Calculated properties

* Er₄In₃Zn (No. 123): r²SCAN+rVV10 E_form -0.56 eV/atom
* Bi₁₆O₄₀SnZr₇ (No. 8): r²SCANh E_form -2.04 eV/atom
* Co₄Fe₅ (No. 139): DFT (r2SCAN) E_form -0.20 eV/atom
* Al₅La₉S₂₁ (No. 173): hybrid DFT (HSE06) E_form -2.04 eV/atom
* K₃O₈P₂Tb (No. 11): DFT (r2SCAN) E_form -2.83 eV/atom
* HNi₂O₆Te (No. 1): DFT (r2SCAN) E_form -1.03 eV/atom
* BiGeTe₃ (No. 148): r²SCAN+rVV10 E_form -0.19 eV/atom
* Sn8Te7Se (R3m): r²SCAN+rVV10 E_form -0.30 eV/atom
* monoclinic Ba₂BiO₆Sb, nonmagnetic calculation: r²SCAN+rVV10 E_form -2.32 eV/atom
* GeTaY (No. 129): DFT (PBEsol) E_form -0.66 eV/atom
* Ag16BiAl15Se8S24 (P1): hybrid DFT (HSE06) E_form -0.82 eV/atom
* AgCdCuSiTe₄ (No. 82): hybrid DFT (HSE06) E_form -0.29 eV/atom
* O₂₇PbZn₂₆ (No. 216): hybrid DFT (HSE06) E_form -1.49 eV/atom
* Cu₃LiO₆Ru₂ (No. 12): DFT (r2SCAN) E_form -1.06 eV/atom
* Ho8Cr7MoO32 (I222): r²SCAN+U E_form -2.83 eV/atom
* BiO₆₄Sc₃₁ (No. 8): DFT (r2SCAN) E_form -3.06 eV/atom
* AlCa₂Ir₂ (No. 15): DFT (r2SCAN) E_form -0.68 eV/atom
* O₆Sc₃Y (No. 206): HSEsol E_form -3.80 eV/atom
* Fe₂Se₃V (No. 11): r²SCAN+rVV10 E_form -0.58 eV/atom
* BaGa₃Pd₂ (No. 191): DFT (r2SCAN) E_form -0.58 eV/atom
* Cd₃S₄Zn (No. 215): DFT (r2SCAN) E_form -0.84 eV/atom
* O₂SSc₂ (No. 194): DFT (r2SCAN) E_form -3.34 eV/atom; vs expt.: formation enthalpy -1828 kJ/mol (hexagonal, 298 K)
* InRu₂V (No. 225): DFT (r2SCAN) E_form -0.23 eV/atom
* Ag₄Al₇ (No. 12): DFT (r2SCAN) E_form -0.01 eV/atom